First-principles data

[DFT (r2SCAN)] Cu3Au7 [No. 12]: L* value = 82, color coordinate a* = 3, color parameter b* = 13, CIELAB chroma C* = 13
[r²SCAN+rVV10] C16H16O4S [No. 2]: nearest-neighbour bond length d(H–O) = 1.01 angstrom, nearest-neighbour bond length d(C–H) = 1.08 angstrom, nearest-neighbour bond length d(C–O) = 1.23 angstrom, distance between nearest carbon atoms = 1.39 angstrom, nearest-neighbour bond length d(O–S) = 1.45 angstrom
[r²SCAN + SOC] PaF5 [I4/m]: valence-band spin splitting = 0.00 meV, VB spin-splitting coefficient α = 0.00 eV Å, conduction-band spin splitting Δc = 0.00 meV, conduction-band spin-splitting coefficient α = 0.00 eV Å
[DFT (r2SCAN)] Nb4Mo2C3As3 [No. 15]: Bader partial charge averaged over Nb sites = 1.52 e, Bader partial charge averaged over Mo sites = 1.04 e, Bader partial charge averaged over C sites = -1.73 e, Bader partial charge averaged over As sites = -0.99 e